Simulation summary

ordered InGa0.5Al0.5O3 in P-6m2, no. 187, +1.5% uniaxial strain along [0001] by PBE → total energy per atom referenced to zero strain 1.634 meV per atom, σ_uniaxial (tensile > 0) 2.974 GPa
Bi8Te9 in R-3m, no. 166, +1% biaxial strain in the (0001) plane by PET-OMAD-S+D3(BJ) (machine-learned potential) → total energy per atom referenced to zero strain 0.743 meV per atom, avg. in-plane stress (+ = tension) 0.373 GPa
ordered LiTa0.5Nb0.5O3 in R-3, no. 148, +2% biaxial strain in the (0001) plane, other dimensions held by PBEsol → total energy per atom referenced to zero strain 7.144 meV per atom, avg. in-plane stress (+ = tension) 5.785 GPa
ordered Sn0.25Ge0.75 in P3m1, no. 156, +1.5% shear strain between [1-100] and [11-20] by GFN1-xTB (tight binding) → total energy per atom referenced to zero strain 0.402 meV per atom, σ_shear 0.321 GPa
ordered MoS0.75SeTe0.25 in Cm, no. 8, -0.8% uniaxial strain along [010] by PET-MAD-S 1.6+D3(BJ) (machine-learned potential) → total energy per atom referenced to zero strain 0.634 meV per atom, σ_uniaxial (tensile > 0) -1.307 GPa
Zr2PtNi in Amm2, no. 38, +0.75% biaxial strain in the (001) plane by PET-OMAD-S (machine-learned potential) → total energy per atom referenced to zero strain 1.111 meV per atom, avg. in-plane stress (+ = tension) 1.322 GPa
CsPbSnI5 in Fmmm, no. 69, +1% uniaxial strain along [010] by revPBE+D3(BJ) → total energy per atom referenced to zero strain 0.435 meV per atom, σ_uniaxial (tensile > 0) 0.333 GPa
RuCuAl4 in P4/mmm, no. 123, +2.25% shear strain between [100] and [001] by PET-OMAD-S (machine-learned potential) → total energy per atom referenced to zero strain 1.355 meV per atom, σ_shear 1.169 GPa